When Ru2CoAl4 (R-3m) (-1% uniaxial strain along [11-20]) is calculated with r²SCAN+SOC, the near-Fermi-level density of states (DOS, window half-width ≈ 0.2 eV) is 0.489 states/eV per atom. We ran optB86b-vdW on orthorhombic NbTi3C2Si2 (Pmm2) and found that its near-Fermi-level density of states (DOS, window half-width ≈ 0.2 eV) is 0.676 states/eV per atom.